Compound; Space group; System; Functional; Result
Ca2FePbO6; I4/m; on the lattice of Sr2FePbO6; LDA+SOC; magnetic moment 0.27 μB per atom
Zr2WAg; P4/mmm, tetragonal; -; PBEsol; atomic volume 18.9 A^3/atom